Computed values

tetragonal BaO2 was studied in GGA-PBEsol, where its shear modulus (Hill average) equals 39.20 GPa, its Young's modulus (Hill average) equals 101.0 GPa, its elastic constant C11 equals 139.4 GPa, its elastic constant C12 equals 71.55 GPa and its elastic constant C13 equals 36.80 GPa. Al3Co4Ag [P3m1] was studied in PET-OMat-S (machine-learned potential), where its shear modulus (Hill average) equals 49.62 GPa, its Young's modulus (Hill average) equals 131.3 GPa, its elastic constant C11 equals 188.5 GPa, its elastic constant C12 equals 100.9 GPa, its elastic constant C13 equals 74.44 GPa and its elastic constant C33 equals 239.5 GPa. Within PET-OMat-S (machine-learned potential), Au2LiP2Yb [#164] is found to have a shear modulus (Hill average) of 16.75 GPa, a Young's modulus (Hill average) of 45.82 GPa, an elastic constant C11 of 167.6 GPa, an elastic constant C12 of 91.44 GPa, an elastic constant C13 of 18.77 GPa and an elastic constant C33 of 51.21 GPa. Al2Mg3O6 [#160] was studied in GGA-PBEsol, where its shear modulus (Hill average) equals 54.27 GPa, its Young's modulus (Hill average) equals 146.1 GPa, its elastic constant C11 equals 237.3 GPa, its elastic constant C12 equals 147.6 GPa and its elastic constant C13 equals 94.84 GPa. Na2InBiI6 [R3] was studied in PET-OMat-S (machine-learned potential), where its shear modulus (Hill average) equals 4.39 GPa, its Young's modulus (Hill average) equals 11.77 GPa, its elastic constant C11 equals 17.34 GPa, its elastic constant C12 equals 9.29 GPa, its elastic constant C13 equals 9.81 GPa and its elastic constant C33 equals 17.90 GPa. Within PET-OMat-S (machine-learned potential), SbSc3Te2 [#15] is found to have a shear modulus (Hill average) of 28.22 GPa, a Young's modulus (Hill average) of 73.36 GPa, a highest zone-centre vibration of the computed cell of 213.9 cm⁻¹, an energy relative to the Immm order of -0.193 meV/atom, a Poisson's ratio (Hill average) of 0.300 and a longitudinal speed of sound in a polycrystal of 4.228 km/s. Within rVV10, Cl2FI [#2] is found to have a shear modulus (Hill average) of 6.23 GPa, a Young's modulus (Hill average) of 16.21 GPa and a Poisson's ratio (Hill average) of 0.300. Within MACE-MPA-0 (machine-learned potential), HfTa3Zn8 [#156] is found to have a shear modulus (Hill average) of 72.07 GPa, a Young's modulus (Hill average) of 186.3 GPa, an elastic constant C11 of 249.9 GPa, an elastic constant C12 of 103.0 GPa, an elastic constant C13 of 103.2 GPa and an elastic constant C33 of 228.6 GPa. Within PET-OMat-S (machine-learned potential), Cu2SeY2 [#187] is found to have a shear modulus (Hill average) of 25.24 GPa, a Young's modulus (Hill average) of 67.86 GPa, an elastic constant C11 of 106.8 GPa, an elastic constant C12 of 60.54 GPa, an elastic constant C13 of 50.27 GPa and an elastic constant C33 of 118.7 GPa. Within MACE-MPA-0 (machine-learned potential), Mo3V4 [#166] is found to have a shear modulus (Hill average) of 65.58 GPa, a Young's modulus (Hill average) of 181.3 GPa, an elastic constant C11 of 329.9 GPa, an elastic constant C12 of 197.7 GPa, an elastic constant C13 of 229.6 GPa and an elastic constant C33 of 336.4 GPa. Co2CuZr3 [#123] was studied in MACE-MPA-0 (machine-learned potential), where its shear modulus (Hill average) equals 27.29 GPa, its Young's modulus (Hill average) equals 76.07 GPa, its elastic constant C11 equals 153.3 GPa, its elastic constant C12 equals 98.74 GPa, its elastic constant C13 equals 101.6 GPa and its elastic constant C33 equals 166.7 GPa. CoNbSi2Zr [#12] was studied in PET-OMat-S (machine-learned potential), where its shear modulus (Hill average) equals 99.81 GPa, its Young's modulus (Hill average) equals 251.0 GPa, its Poisson's ratio (Hill average) equals 0.258, its longitudinal speed of sound in a polycrystal equals 6.832 km/s, its transverse speed of sound in a polycrystal equals 3.905 km/s and its elastic Debye temperature equals 521.7 K. Within PET-OMat-S (machine-learned potential), Ti2MnIr2PdGa2 [P-4m2] is found to have a shear modulus (Hill average) of 71.77 GPa, a Young's modulus (Hill average) of 191.4 GPa, an elastic constant C11 of 297.7 GPa, an elastic constant C12 of 102.6 GPa, an elastic constant C13 of 170.7 GPa and an elastic constant C33 of 241.9 GPa. Within PET-OMat-S (machine-learned potential), CrPt6W [#25] is found to have a shear modulus (Hill average) of 79.57 GPa, a Young's modulus (Hill average) of 215.6 GPa, a highest zone-centre vibration of the computed cell of 206.3 cm⁻¹, a Poisson's ratio (Hill average) of 0.355, a longitudinal speed of sound in a polycrystal of 4.298 km/s and a transverse speed of sound in a polycrystal of 2.038 km/s. Within GGA-PBEsol, Sr4Te3 [#166] is found to have a shear modulus (Hill average) of 14.46 GPa, a Young's modulus (Hill average) of 36.87 GPa, an elastic constant C11 of 45.49 GPa, an elastic constant C12 of 17.83 GPa, an elastic constant C13 of 17.70 GPa and an elastic constant C33 of 48.50 GPa. Within MACE-MPA-0 (machine-learned potential), Fe2Ni7 [#162] is found to have a shear modulus (Hill average) of 89.53 GPa, a Young's modulus (Hill average) of 232.9 GPa, a Poisson's ratio (Hill average) of 0.300, a longitudinal speed of sound in a polycrystal of 6.032 km/s, a transverse speed of sound in a polycrystal of 3.222 km/s and an elastic Debye temperature of 479.2 K.